First-principles data

Calculations on Al3AsPSb [No. 8] (ε_biax = +4.5% in the (001) plane) with DFT-PBEsol yield an E_strain of 33.70 meV atom⁻¹ and a direction-averaged in-plane stress σ_ip (positive for tension) of 4.822 GPa.
Calculations on alpha-quartz O2Si [No. 154] (+3% strain along [0001], no Poisson relaxation) with GLLB-SC yield a m_e* of 0.55 m_e. Experiment gives O2Si (amorphous) an electron mass of 0.5 m_e (film, tunnelling effective mass, thermally grown thin oxide, Fowler-Nordheim tunnelling).
With r²SCAN+rVV10, we obtain for Ba3O9Sn2Zr [No. 47] (lattice parameters set to Ba3ZrTi2O9 values) a m_e* of 0.29 m_e.
Calculations on ordered Sn0.25Ge0.25Si0.5O2 [No. 71] (+2% strain along [100], no Poisson relaxation) with DFT-PBE yield a calculated E_gap of 2.06 eV.
With DFT (LDA), we obtain for PtCo2Ni [P3m1] (-2.4% uniaxial strain along [1-100]) a net spin moment of 1.06 μB/atom.
Calculations on an ultrathin sheet of BiGa2SbTe6 (biaxial strain ε_∥ = +1.5%) with WC (remark: doubtful) yield a VBM depth below vacuum of 5.08 eV.
Calculations on CuTa [No. 12] (ε_biax = +2% in the (010) plane) with DFT-PBE yield a largest Cu–ligand distance in the first coordination shell of 3.249 Å and a lattice strain perpendicular to the (010) planes of -2.362 %.
With PET-OMAD-S (machine-learned potential), we obtain for BGaN2 [No. 156] a volume of 8.6 Å³ per atom.
Calculations on I2MoP2V [No. 187] (under 0.5 GPa) with HSEsol yield a largest local spin magnetic moment μ_spin of 1.731 μB.
Calculations on PbSi5C6 [P3m1] with DFT-PBEsol yield a calculated minimum direct band gap of 1.061 eV.
Calculations on AsAu3ClCs [No. 156] with DFT-PBEsol (remark: doubtful: it includes the strain energy of another functional's geometry) yield an E_f of -0.28 eV atom⁻¹.
Calculations on ordered Sn0.5Si1.5GeC [No. 156] with rev-vdW-DF2 yield a DOS near E_F (about ±0.2 eV) of 0.184 states/eV per atom.